- bond scission of adsorbed CH2OH that gives HCHO* and H* on molybdenum (111): rev-vdW-DF2 TS O···H distance (bond cleavage) 1.34 Å, TS imaginary mode frequency with a frozen slab (absolute value) 1334 1/cm, net QTAIM charge on the adsorbate in the transition state -0.88 e, change in forward activation energy on including zero-point energy -0.20 eV